- BaSrIn(110) (space group F-43m), t_film = 11.5 Å: DFT-r2SCAN DOS near E_F (about ±0.2 eV) 1.488 states/eV per atom